{"formula": "Na2SrGeCl6", "sg": "R3", "xc": "DFT-PBEsol", "remark": "without LO-TO splitting", "top optical phonon [cm-1]": 233}
{"formula": "B2 LiPd", "xc": "DFT-PBEsol", "remark": "without LO-TO splitting", "top optical phonon [cm-1]": 394}
{"formula": "PbSn5S6", "sg": "C2/m", "xc": "DFT (LDA)", "remark": "without LO-TO splitting", "top optical phonon [cm-1]": 229}
{"formula": "tetragonal Zn2Ba2AsSbF2", "sg": "P4mm, no. 99", "case": "-1% strain applied along the [100] axis", "xc": "DFT-PBEsol", "remark": "without LO-TO splitting", "top optical phonon [cm-1]": 255}
{"formula": "cubic Cu4AgNb", "sg": "F-43m, no. 216", "case": "cell parameters taken from NbRuCu4", "xc": "DFT-PBEsol", "remark": "without LO-TO splitting", "top optical phonon [cm-1]": 401}
{"formula": "tetragonal Al3Fe", "sg": "P4_2/mnm, no. 136", "case": "cell parameters taken from FeIn3", "xc": "MACE-MPA-0 (machine-learned potential)", "remark": "without LO-TO splitting", "top optical phonon [cm-1]": 263}
{"formula": "cubic TaHfF6", "sg": "Fm-3m, no. 225", "case": "cell parameters taken from HfVF6", "xc": "SevenNet-l3i5 (machine-learned potential)", "remark": "without LO-TO splitting", "top optical phonon [cm-1]": 567}
{"formula": "hexagonal AlVTiN", "sg": "P-6m2, no. 187", "xc": "DFT-PBEsol", "remark": "without LO-TO splitting", "top optical phonon [cm-1]": 636}
{"formula": "Heusler NbCo2Al", "sg": "Fm-3m", "case": "+1.6% biaxial strain in the (001) plane", "xc": "MACE-MPA-0 (machine-learned potential)", "remark": "without LO-TO splitting", "top optical phonon [cm-1]": 340}
{"formula": "rhombohedral Cd3MgSSe3", "sg": "R3m, no. 160", "case": "-1% biaxial strain parallel to (0001)", "xc": "DFT-PBEsol", "remark": "without LO-TO splitting", "top optical phonon [cm-1]": 306}
{"formula": "monoclinic Al3GaAs2PSb", "sg": "Pm, no. 6", "case": "-0.5% biaxial strain parallel to (001)", "xc": "hybrid DFT (HSE06)", "remark": "without LO-TO splitting", "top optical phonon [cm-1]": 415}
{"formula": "InSnSb", "sg": "F-43m", "xc": "PET-OMat-S (machine-learned potential)", "remark": "without LO-TO splitting", "top optical phonon [cm-1]": 89}